Simulation summary

Task: estimate the r2SCAN result for Ni₅SiB (P4/mmm, no. 123).
Answer: energy of formation -0.3 eV per atom

Q: What does r2SCAN+rVV10 give for KCuPdS₅ (P2₁/m, no. 11)?
A: The energy of formation is -0.5 eV per atom.

Task: estimate the r2SCAN result for Ti₂Sn (P-62m, no. 189).
Answer: energy of formation -0.3 eV per atom

Q: What does r2SCAN+rVV10 give for ordered Mg₀.₆Zn₀.₄Te (I-4m2, no. 119)?
A: The energy of formation is -0.8 eV per atom.

Task: estimate the r2SCAN result for In31RuO32 (I4mm).
Answer: energy of formation -1.5 eV per atom

Task: estimate the r2SCAN result for Y4Zn3In (R-3m).
Answer: energy of formation -0.4 eV per atom

Task: estimate the r2SCAN+rVV10 result for AgPbBiTe3 (P3m1).
Answer: energy of formation -0.3 eV per atom

Task: estimate the r2SCAN+rVV10 result for AgAuTe (C2/m).
Answer: energy of formation -0.1 eV per atom

Task: estimate the HSE06 result for orthorhombic gallium ferrite (Pna2₁, no. 33).
Answer: energy of formation -1.8 eV per atom

Q: What does r2SCAN+rVV10 give for ordered Ga₀.₈₇₅Al₀.₁₂₅As (F-43m, no. 216)?
A: The energy of formation is -0.5 eV per atom.

Task: estimate the r2SCAN+rVV10 result for CaGa(HPO₄)(PO₄)·2H₂O (P2₁, no. 4).
Answer: energy of formation -2.0 eV per atom

Q: What does r2SCAN give for Sr24Ca7GeO32 (R3m)?
A: The energy of formation is -2.9 eV per atom.